Calculated properties

When a surface Zn atom (bonded to 4 O; 1.7 Å below the adsorbate-free surface's top heavy atom) beside reacted ZnMe2 (split into CH3Zn (on O) and CH3 (on In)) on clean surface of InGaZnO4 in the amorphous phase (adsorbate coverage of 0.86 per nm²) is calculated with r2SCAN ΔSCF on r2SCAN+rVV10 geometries (remark: its lab check passed, but had no case like this; one small patch, and a learned potential made the glass; its calibration, in a metal, may not carry over; other products may be lower), the E_B(Zn 2p3/2) (adsorbate-free surface E_vac = 0, calibrated to one experimental line) is 1027.53 eV.